Pd8TeS (P-4, No. 81); r2SCAN meta-GGA; density of states within about 0.4 eV of the Fermi energy 0.508 states/eV per atom; G_Hill 37.09 GPa; VRH Young's modulus 102.7 GPa; mixing enthalpy with respect to P-421c Pd4S and P-421c Pd4Te 2.637 meV/atom; Poisson's ratio from the Hill-averaged bulk and shear moduli 0.384; polycrystalline longitudinal elastic wave velocity vl 4.340 km/s
BiAsSe (Pnma, No. 62), Te replacing As, site fraction 1/8; GGA-PBEsol; density of states within about 0.4 eV of the Fermi energy 0.247 states/eV per atom
Ag6Zn6Sn (C2/m); vdW-DF3-opt1; density of states within about 0.4 eV of the Fermi energy 0.278 states/eV per atom
Ni6PtGe4 (P3m1), Sb substituting for Ge (site 1 of 4), 1 in 12; optB88-vdW; density of states within about 0.4 eV of the Fermi energy 0.495 states/eV per atom
Mo3TaS6Se2 (P-6m2, No. 187); DFT-LDA; density of states within about 0.4 eV of the Fermi energy 0.211 states/eV per atom
CuRh5Ti4 (P4/mmm, No. 123), neutral Cu vacancy defect, calculated in a cell of 40 atoms; optB88-vdW; density of states within about 0.4 eV of the Fermi energy 0.913 states/eV per atom
Nb6TaTi (Amm2, No. 38), Zr replacing Nb (site 2 of 4), site fraction 1/24; r2SCAN meta-GGA; density of states within about 0.4 eV of the Fermi energy 1.384 states/eV per atom
NbTa4 (I4/m, No. 87), neutral Ta-on-Nb antisite, calculated in a cell of 25 atoms; r2SCAN meta-GGA; density of states within about 0.4 eV of the Fermi energy 1.282 states/eV per atom
MoW5Ta (Fmm2, No. 42), vanadium replacing W (site 1 of 5), with 5% vanadium; HSEsol; density of states within about 0.4 eV of the Fermi energy 0.350 states/eV per atom
BiY3Te2 (C2/m, No. 12), Gd replacing Y (site 2 of 2), site fraction 1/15; r2SCAN meta-GGA; density of states within about 0.4 eV of the Fermi energy 0.496 states/eV per atom; degree of spin polarisation around EF -8.05 %; M_tot per cell 7.12 Bohr magnetons; maximum spin magnetic moment on a single atom 7.149 Bohr magnetons
SnCo2Mn (P4/mmm, No. 123), neutral Co-on-Mn antisite, calculated in a cell of 32 atoms; r2SCAN meta-GGA; density of states within about 0.4 eV of the Fermi energy 0.617 states/eV per atom; degree of spin polarisation around EF -13.16 %; M_tot per cell 42.2 Bohr magnetons; maximum spin magnetic moment on a single atom 3.562 Bohr magnetons
Pb3Th5 (P6_3/mcm, No. 193); GGA-PBEsol; density of states within about 0.4 eV of the Fermi energy 0.960 states/eV per atom
kotulskite (PdTe) (P63/mmc), Bi substituting for Pd, 12.5% Bi; HSE06 hybrid DFT; density of states within about 0.4 eV of the Fermi energy 0.446 states/eV per atom
Rh3Ti (Pm-3m, No. 221); vdW-DF3-opt1; density of states within about 0.4 eV of the Fermi energy 0.914 states/eV per atom
InZnLa (P31m, No. 157), Al replacing Zn (next to 3 In and 6 La), site fraction 1/9; HSE06 hybrid DFT; density of states within about 0.4 eV of the Fermi energy 0.518 states/eV per atom
Al3NiCo2 (P3m1, No. 156), neutral Al vacancy defect (next to 6 Al, 3 Co and 3 Ni), calculated in a cell of 54 atoms; GGA-PBEsol; density of states within about 0.4 eV of the Fermi energy 0.714 states/eV per atom; degree of spin polarisation around EF -35.59 %; M_tot per cell 22.27 Bohr magnetons; maximum spin magnetic moment on a single atom 1.524 Bohr magnetons
ZnCuAs (F-43m, No. 216); HSE06 hybrid DFT; density of states within about 0.4 eV of the Fermi energy 0.180 states/eV per atom
Ba3Mn2S6 (Fmmm), La substituting for Ba (8-fold site), 1 in 9; r2SCAN meta-GGA; density of states within about 0.4 eV of the Fermi energy 0.290 states/eV per atom; degree of spin polarisation around EF 79.75 %; M_tot per cell 25.11 Bohr magnetons; maximum spin magnetic moment on a single atom 3.904 Bohr magnetons
Pt12NbTi3 (P4/mmm, No. 123), neutral Ti-on-Pt antisite (site 2 of 5), calculated in a cell of 32 atoms; r2SCAN meta-GGA; density of states within about 0.4 eV of the Fermi energy 0.654 states/eV per atom
AuPd8Y3 (Cm, No. 8), Cu replacing Pd (site 4 of 4), site fraction 1/24; r2SCAN meta-GGA (remark: doubtful: the cells may differ in a second way, such as a distortion that only some of them made, so their differences needn't come from the stated change); density of states within about 0.4 eV of the Fermi energy 0.410 states/eV per atom
RhIr (P4/mmm, No. 123); OFR2; density of states within about 0.4 eV of the Fermi energy 1.183 states/eV per atom
Y3Ru2Au (P4/mmm), Cd substituting for Au, 1 in 4; r2SCAN meta-GGA; density of states within about 0.4 eV of the Fermi energy 0.497 states/eV per atom
CoZr3Si3 (C2/m, No. 12), Ta replacing Zr (7-fold site), site fraction 1/18; HSE12s; density of states within about 0.4 eV of the Fermi energy 0.371 states/eV per atom
CsCl-type CuPd, Ge replacing Pd, site fraction 1/16; GGA-PBEsol (remark: doubtful); density of states within about 0.4 eV of the Fermi energy 0.682 states/eV per atom
L21 InAg2Ho, Mg replacing In, site fraction 1/8; MS0 (remark: doubtful: the cells may be in different spin or electronic states, so their differences needn't come from the stated change); density of states within about 0.4 eV of the Fermi energy 1.137 states/eV per atom; degree of spin polarisation around EF -31.42 %
A15 Mo3Ge (Pm-3n, No. 223), Nb replacing Ge, with 12.5% niobium; r2SCAN meta-GGA; density of states within about 0.4 eV of the Fermi energy 0.535 states/eV per atom
cubic BaFeO3 (Pm-3m), Sn substituting for Fe, 1 in 8; vdW-DF-cx; density of states within about 0.4 eV of the Fermi energy 0.268 states/eV per atom; degree of spin polarisation around EF -14.26 %; M_tot per cell 25.5 Bohr magnetons; maximum spin magnetic moment on a single atom 3.132 Bohr magnetons
Al2AuCa (Cmcm, No. 63); HSE06 hybrid DFT; density of states within about 0.4 eV of the Fermi energy 0.266 states/eV per atom
Zr2PS2 (R-3m, No. 166), Cl replacing S, site fraction 1/14; rVV10; density of states within about 0.4 eV of the Fermi energy 0.351 states/eV per atom
GaHfS (P4/nmm, No. 129), neutral Ga vacancy defect, calculated in a cell of 24 atoms; LDA+SOC; density of states within about 0.4 eV of the Fermi energy 0.362 states/eV per atom
Pt2V2SSe7 (Pm, No. 6), I replacing Se (site 2 of 7), site fraction 1/14; r2SCAN meta-GGA (remark: doubtful: the average over energy may be far from the value at the Fermi level itself, and can even change the other way); density of states within about 0.4 eV of the Fermi energy 0.228 states/eV per atom
Y5ScP2As3Sb (Cm); HSE06 hybrid DFT; density of states within about 0.4 eV of the Fermi energy 0.078 states/eV per atom; mixing enthalpy with respect to C2/m Sc6P2As3Sb and C2/m Y6P2As3Sb 23.78 meV/atom